DFT results

crystal, system, theory, remark, result
the gas-phase reaction PCl2(SH) → PCl2 + SH, -, a collision-limit estimate on PBE0-D3(BJ), not checked against measurements, log₁₀ of the upper-bound high-pressure-limit rate coefficient in s⁻¹ at 200 °C -11.0; log₁₀ of the upper-bound high-pressure-limit rate coefficient in s⁻¹ at 300 °C -6.1; log₁₀ of the upper-bound high-pressure-limit rate coefficient in s⁻¹ at 400 °C -2.6
gas-phase reaction Ta(OMe)5 → Ta(OMe)4 + OMe, -, a collision-limit estimate on ωB97M(2)//PBE0-D3(BJ), not checked against measurements, log₁₀ of the upper-bound high-pressure-limit rate coefficient in s⁻¹ at 200 °C -28.2; log₁₀ of the upper-bound high-pressure-limit rate coefficient in s⁻¹ at 300 °C -19.9; log₁₀ of the upper-bound high-pressure-limit rate coefficient in s⁻¹ at 400 °C -14.1
gas-phase reaction Zr(NMe2)3(NEt2) → Zr(NMe2)3 + NEt2, -, a collision-limit estimate on CCSD(T)//PBE0-D3(BJ), not checked against measurements, log₁₀ of the upper-bound high-pressure-limit rate coefficient in s⁻¹ at 200 °C -21.5; log₁₀ of the upper-bound high-pressure-limit rate coefficient in s⁻¹ at 300 °C -14.3; log₁₀ of the upper-bound high-pressure-limit rate coefficient in s⁻¹ at 400 °C -9.2
gas-phase reaction [Al(OtBu)3]2 → 2 Al(OtBu)3, -, a collision-limit estimate on ωB97M(2)//PBE0-D3(BJ), not checked against measurements, log₁₀ of the upper-bound high-pressure-limit rate coefficient in s⁻¹ at 200 °C -8.5; log₁₀ of the upper-bound high-pressure-limit rate coefficient in s⁻¹ at 300 °C -3.4; log₁₀ of the upper-bound high-pressure-limit rate coefficient in s⁻¹ at 400 °C 0.2
gas-phase reaction ZnMeCl → ZnCl + Me, -, a collision-limit estimate on PBE0-D3(BJ), not checked against measurements, log₁₀ of the upper-bound high-pressure-limit rate coefficient in s⁻¹ at 200 °C -15.7; log₁₀ of the upper-bound high-pressure-limit rate coefficient in s⁻¹ at 300 °C -9.8; log₁₀ of the upper-bound high-pressure-limit rate coefficient in s⁻¹ at 400 °C -5.7
gas-phase reaction [Y(NEtMe)3]2 → 2 Y(NEtMe)3, -, a collision-limit estimate on PBE0-D3(BJ), not checked against measurements, log₁₀ of the upper-bound high-pressure-limit rate coefficient in s⁻¹ at 200 °C -6.9; log₁₀ of the upper-bound high-pressure-limit rate coefficient in s⁻¹ at 300 °C -2.3; log₁₀ of the upper-bound high-pressure-limit rate coefficient in s⁻¹ at 400 °C 1.0
gas-phase reaction PH2(tBu) → PH(tBu) + H, -, a collision-limit estimate on ωB97M(2)//PBE0-D3(BJ), not checked against measurements, log₁₀ of the upper-bound high-pressure-limit rate coefficient in s⁻¹ at 200 °C -21.1; log₁₀ of the upper-bound high-pressure-limit rate coefficient in s⁻¹ at 300 °C -14.4; log₁₀ of the upper-bound high-pressure-limit rate coefficient in s⁻¹ at 400 °C -9.8
gas-phase reaction TaCl5(thf) → TaCl5 + THF, thf: tetrahydrofuran, a collision-limit estimate on CCSD(T)//PBE0-D3(BJ), not checked against measurements, log₁₀ of the upper-bound high-pressure-limit rate coefficient in s⁻¹ at 200 °C 6.8; log₁₀ of the upper-bound high-pressure-limit rate coefficient in s⁻¹ at 300 °C 8.9; log₁₀ of the upper-bound high-pressure-limit rate coefficient in s⁻¹ at 400 °C 10.3
gas-phase reaction SbH2(SiMe3) → SbH2 + SiMe3, -, a collision-limit estimate on ωB97M(2)//PBE0-D3(BJ), not checked against measurements, log₁₀ of the upper-bound high-pressure-limit rate coefficient in s⁻¹ at 200 °C -10.9; log₁₀ of the upper-bound high-pressure-limit rate coefficient in s⁻¹ at 300 °C -5.9; log₁₀ of the upper-bound high-pressure-limit rate coefficient in s⁻¹ at 400 °C -2.4
the gas-phase reaction [PbMe2]2 → 2 PbMe2, -, a collision-limit estimate on ωB97M-V//PBE0-D3(BJ), not checked against measurements, log₁₀ of the upper-bound high-pressure-limit rate coefficient in s⁻¹ at 200 °C 12.6
the gas-phase reaction Se(tBu)Cl → SeCl + tBu, -, a collision-limit estimate on ωB97M-V//PBE0-D3(BJ), not checked against measurements, log₁₀ of the upper-bound high-pressure-limit rate coefficient in s⁻¹ at 200 °C -8.0; log₁₀ of the upper-bound high-pressure-limit rate coefficient in s⁻¹ at 300 °C -3.3; log₁₀ of the upper-bound high-pressure-limit rate coefficient in s⁻¹ at 400 °C 0.0
gas-phase reaction Sn(SiCl3)Cl3 → SnCl3 + SiCl3, -, a collision-limit estimate on r²SCAN-D4//PBE0-D3(BJ), not checked against measurements, log₁₀ of the upper-bound high-pressure-limit rate coefficient in s⁻¹ at 200 °C -5.4; log₁₀ of the upper-bound high-pressure-limit rate coefficient in s⁻¹ at 300 °C -1.0; log₁₀ of the upper-bound high-pressure-limit rate coefficient in s⁻¹ at 400 °C 2.1
gas-phase reaction CHI3 → CHI2 + I, -, a collision-limit estimate on ωB97M(2)//PBE0-D3(BJ), not checked against measurements, log₁₀ of the upper-bound high-pressure-limit rate coefficient in s⁻¹ at 200 °C -3.8; log₁₀ of the upper-bound high-pressure-limit rate coefficient in s⁻¹ at 300 °C -0.1; log₁₀ of the upper-bound high-pressure-limit rate coefficient in s⁻¹ at 400 °C 2.5
gas-phase reaction IrCl2 → IrCl + Cl, -, a collision-limit estimate on ωB97M-V//PBE0-D3(BJ), not checked against measurements; spin-orbit coupling is treated only roughly, log₁₀ of the upper-bound high-pressure-limit rate coefficient in s⁻¹ at 200 °C -26.6; log₁₀ of the upper-bound high-pressure-limit rate coefficient in s⁻¹ at 300 °C -19.0; log₁₀ of the upper-bound high-pressure-limit rate coefficient in s⁻¹ at 400 °C -13.7
the gas-phase reaction GeCl3I → GeCl3 + I, -, a collision-limit estimate on ωB97M-V//PBE0-D3(BJ), not checked against measurements, log₁₀ of the upper-bound high-pressure-limit rate coefficient in s⁻¹ at 200 °C -8.5; log₁₀ of the upper-bound high-pressure-limit rate coefficient in s⁻¹ at 300 °C -4.1; log₁₀ of the upper-bound high-pressure-limit rate coefficient in s⁻¹ at 400 °C -1.0
gas-phase reaction Ag(hfac) → Ag + hfac, hfac: hexafluoroacetylacetonato, a collision-limit estimate on r²SCAN-D4//PBE0-D3(BJ), not checked against measurements, log₁₀ of the upper-bound high-pressure-limit rate coefficient in s⁻¹ at 200 °C -13.3; log₁₀ of the upper-bound high-pressure-limit rate coefficient in s⁻¹ at 300 °C -8.0; log₁₀ of the upper-bound high-pressure-limit rate coefficient in s⁻¹ at 400 °C -4.2
the gas-phase reaction [GaH2(OMe)]2 → 2 GaH2(OMe), -, a collision-limit estimate on CCSD(T)//PBE0-D3(BJ), not checked against measurements, log₁₀ of the upper-bound high-pressure-limit rate coefficient in s⁻¹ at 200 °C -2.1; log₁₀ of the upper-bound high-pressure-limit rate coefficient in s⁻¹ at 300 °C 1.7; log₁₀ of the upper-bound high-pressure-limit rate coefficient in s⁻¹ at 400 °C 4.3
the gas-phase reaction SiMe3(OCH2CF3) → SiMe3 + OCH2CF3, -, a collision-limit estimate on ωB97M(2)//PBE0-D3(BJ), not checked against measurements, log₁₀ of the upper-bound high-pressure-limit rate coefficient in s⁻¹ at 200 °C -36.0; log₁₀ of the upper-bound high-pressure-limit rate coefficient in s⁻¹ at 300 °C -26.2; log₁₀ of the upper-bound high-pressure-limit rate coefficient in s⁻¹ at 400 °C -19.4
the gas-phase reaction MgHCl → MgCl + H, -, a collision-limit estimate on ωB97M-V//PBE0-D3(BJ), not checked against measurements, log₁₀ of the upper-bound high-pressure-limit rate coefficient in s⁻¹ at 200 °C -16.8; log₁₀ of the upper-bound high-pressure-limit rate coefficient in s⁻¹ at 300 °C -11.0; log₁₀ of the upper-bound high-pressure-limit rate coefficient in s⁻¹ at 400 °C -7.0
gas-phase reaction Si(SiH3)Cl3 → Si(SiH3)Cl2 + Cl, -, a collision-limit estimate on ωB97M(2)//PBE0-D3(BJ), not checked against measurements, log₁₀ of the upper-bound high-pressure-limit rate coefficient in s⁻¹ at 200 °C -32.0; log₁₀ of the upper-bound high-pressure-limit rate coefficient in s⁻¹ at 300 °C -23.4; log₁₀ of the upper-bound high-pressure-limit rate coefficient in s⁻¹ at 400 °C -17.3
gas-phase reaction SiH3(GeH3) → SiH3 + GeH3, -, a collision-limit estimate on r²SCAN-D4//PBE0-D3(BJ), not checked against measurements, log₁₀ of the upper-bound high-pressure-limit rate coefficient in s⁻¹ at 200 °C -13.7; log₁₀ of the upper-bound high-pressure-limit rate coefficient in s⁻¹ at 300 °C -8.2; log₁₀ of the upper-bound high-pressure-limit rate coefficient in s⁻¹ at 400 °C -4.4
the gas-phase reaction GaH3(OH2) → GaH3 + H2O, -, a collision-limit estimate on PBE0-D3(BJ), not checked against measurements, log₁₀ of the upper-bound high-pressure-limit rate coefficient in s⁻¹ at 200 °C 10.5; log₁₀ of the upper-bound high-pressure-limit rate coefficient in s⁻¹ at 300 °C 11.4; log₁₀ of the upper-bound high-pressure-limit rate coefficient in s⁻¹ at 400 °C 12.0
the gas-phase reaction SbH2(vinyl) → SbH2 + vinyl, -, a collision-limit estimate on r²SCAN-D4//PBE0-D3(BJ), not checked against measurements, log₁₀ of the upper-bound high-pressure-limit rate coefficient in s⁻¹ at 200 °C -8.8; log₁₀ of the upper-bound high-pressure-limit rate coefficient in s⁻¹ at 300 °C -4.1; log₁₀ of the upper-bound high-pressure-limit rate coefficient in s⁻¹ at 400 °C -0.8
gas-phase reaction TaCl4(NEtMe) → TaCl4 + NEtMe, -, a collision-limit estimate on PBE0-D3(BJ), not checked against measurements, log₁₀ of the upper-bound high-pressure-limit rate coefficient in s⁻¹ at 200 °C -13.2; log₁₀ of the upper-bound high-pressure-limit rate coefficient in s⁻¹ at 300 °C -7.5; log₁₀ of the upper-bound high-pressure-limit rate coefficient in s⁻¹ at 400 °C -3.5